First-principles data

Q: What does LDA give for RuRhCoAl3 in Amm2?
A: The density of states within about 0.2 eV of the Fermi level is 0.285 states/eV per atom.

Task: estimate the r2SCAN result for zinc-blende AlP in F-43m.
Answer: volume 20.5 Å³/atom

Task: estimate the PBE result for a copper substitutional on zinc (site 1 of 2) in ordered Mg0.5Zn0.5O in P3m1 (1 in 8) (remark: doubtful: it includes the strain energy of another functional's geometry).
Answer: substitution energy 2.76 eV

When GaP (F-43m) is measured, the surface energy is 2 J/m² (single crystal, (111) face, indentation bend fracture).
Q: What does PBE give for wurtzite GaP(10-10) in P63mc (10.1 Å film)?
A: The surface energy is 0.63 J/m2.